DFT results

When the reaction O-Sb(NMe2)2* + H2O + H2O → O-Sb(NMe2)(OH)* + HNMe2 + H2O (co-reactant's ligand exchange; following O-H* + Sb(NMe2)3 → O-Sb(NMe2)2* + HNMe2; the grafted Sb is bonded to one O of the surface) on α-cristobalite SiO2(101) with 4.9 single silanols per nm² (1.63 nm² cell) is calculated with ωB97M-V//r2SCAN+rVV10 (remark: r2SCAN+rVV10 missed its lab check on barriers), the activation barrier relative to the adsorbed state is 0.60 eV, the ΔETS with reactants at infinite separation as reference is -0.47 eV, the barrier for the back reaction of the adsorbed products is 0.56 eV and the overall reaction barrier, maximum energy rise from any state to a subsequent state, including product desorption is 0.92 eV.